First-principles data

Crystal & Case & Theory & Remark & Polar displacement of the cations relative to the anions in the film's middle (in-plane magnitude) [Å] & Polar displacement of the cations relative to the anions in the film's middle (out-of-plane magnitude) [Å] \\
\hline
vacuum-separated Hf$_{0.5}$Zr$_{0.5}$O$_{2}$ (110) slab containing 6 cation planes and constructed from the tetragonal structure (space group P42/nmc) & alternating Hf/Zr planes, NH replacing O at a coverage of 2 per 26 Å² per side, indexed to a 3.6 × 3.6 × 5.2 Å cell & r2SCAN+rVV10 & not checked against measurements; it may have no barrier to the lower form; only metastable & 0.073 & 0.000 \\
substrate-free ZrO$_{2}$ film 6 cation layers thick, cut parallel to the (100) plane of the antipolar Pbca crystal & 10.1 × 5.3 × 5.1 Å cell setting, -3% equibiaxial strain, adsorbate-free & r2SCAN+rVV10 & not checked against measurements & 0.086 & 0.000 \\
a free-standing (010) film of 5 cation layers cut from monoclinic (P21/c) HfO2 & bare & r2SCAN+rVV10 & not checked against measurements; it may have no barrier to the lower form; only metastable & 0.057 & 0.022 \\
a free-standing (100) film of 6 cation layers cut from rutile (P42/mnm) TiO2 & 2×2 cell, with 1 NH3 taken up on each face per 54 Å² cell & r2SCAN+rVV10 & not checked against measurements & 0.083 & 0.000 \\